{"compound": "Y2Zn17", "space_group": "R-3m", "system": "+1.2% biaxial strain in the (0001) plane", "method": "DFT-LDA", "electronic DOS in a window of about ±0.4 eV centered on the Fermi energy [states/eV per atom]": 0.219, "energy difference ΔE with respect to the unstrained lattice [meV/atom]": 3.357, "mean in-plane stress (negative in compression) [GPa]": 3.271}
{"compound": "hexagonal Zr3Hf3GeSi2", "space_group": "P-62m", "system": "+0.5% isotropic strain within the (11-20) plane", "method": "PET-OMat-S (machine-learned potential)", "average volume per atom [Å³/atom]": 19.7}